{"compound": "VNi15In4", "space_group": "P4/mmm", "method": "r2SCAN + spin-orbit coupling", "anisotropy constant K [MJ/m³]": 0.057, "magnetocrystalline energy [meV per magnetic atom]": 0.011}
{"compound": "Fe2Pd3Cu", "space_group": "P4/mmm, #123", "method": "r2SCAN + spin-orbit coupling", "anisotropy constant K [MJ/m³]": -0.025, "magnetocrystalline energy [meV per magnetic atom]": -0.0064}
{"compound": "Ti4CrRu3", "space_group": "P4/mmm", "method": "r2SCAN + spin-orbit coupling", "anisotropy constant K [MJ/m³]": -0.052, "magnetocrystalline energy [meV per magnetic atom]": -0.038}
{"compound": "Ni5Ir2Zn", "space_group": "Fmm2, #42", "method": "r2SCAN + spin-orbit coupling", "anisotropy constant K [MJ/m³]": 1.39, "magnetocrystalline energy [meV per magnetic atom]": 0.12, "magnetocrystalline anisotropy field μ₀H_A [T]": 7.4, "magnetic hardness parameter κ": 2.81, "upper limit of the energy product [kJ/m³]": 44}
{"compound": "La2YFe9", "space_group": "R-3m, #166", "method": "r2SCAN + spin-orbit coupling", "anisotropy constant K [MJ/m³]": -0.33, "magnetocrystalline energy [meV per magnetic atom]": -0.045}
{"compound": "Pb3Mn5V2O16", "space_group": "P-3m1, #164", "method": "r2SCAN + spin-orbit coupling", "anisotropy constant K [MJ/m³]": -0.079, "magnetocrystalline energy [meV per magnetic atom]": -0.032}
{"compound": "Mn4GeAs3", "space_group": "Pmm2, #25", "method": "r2SCAN + spin-orbit coupling", "anisotropy constant K [MJ/m³]": 0.014, "magnetocrystalline energy [meV per magnetic atom]": 0.0031}
{"compound": "MnCu5Sn2", "space_group": "P4/mmm", "method": "r2SCAN + spin-orbit coupling", "anisotropy constant K [MJ/m³]": 0.091, "magnetocrystalline energy [meV per magnetic atom]": 0.065}
{"compound": "C10H8MnN6O4S2", "space_group": "P-1, #2", "method": "r2SCAN + spin-orbit coupling", "anisotropy constant K [MJ/m³]": 0.014, "magnetocrystalline energy [meV per magnetic atom]": 0.030}
{"compound": "TlGd(SeO4)2", "space_group": "P-3m1, #164", "method": "r2SCAN + spin-orbit coupling", "anisotropy constant K [MJ/m³]": -0.071, "magnetocrystalline energy [meV per magnetic atom]": -0.099}
{"compound": "TlGeVBr6", "space_group": "P312, #149", "method": "r2SCAN + spin-orbit coupling", "anisotropy constant K [MJ/m³]": -0.20, "magnetocrystalline energy [meV per magnetic atom]": -0.37}
{"compound": "V5Ga", "space_group": "Cmmm", "method": "r2SCAN + spin-orbit coupling", "anisotropy constant K [MJ/m³]": 0.032, "magnetocrystalline energy [meV per magnetic atom]": 0.0055}
{"compound": "V2Co3Rh3", "space_group": "Pmmm, #47", "method": "r2SCAN + spin-orbit coupling", "anisotropy constant K [MJ/m³]": 0.075, "magnetocrystalline energy [meV per magnetic atom]": 0.0094}
{"compound": "Ag3Cd2RuO6", "space_group": "C2/m, #12", "method": "r2SCAN + spin-orbit coupling", "anisotropy constant K [MJ/m³]": 0.028, "magnetocrystalline energy [meV per magnetic atom]": 0.031}
{"compound": "FeAsO4", "space_group": "Imma", "method": "r2SCAN + spin-orbit coupling", "anisotropy constant K [MJ/m³]": 0.033, "magnetocrystalline energy [meV per magnetic atom]": 0.016}
{"compound": "Sc2CoNi2", "space_group": "Immm, #71", "method": "r2SCAN + spin-orbit coupling", "anisotropy constant K [MJ/m³]": 0.025, "magnetocrystalline energy [meV per magnetic atom]": 0.012}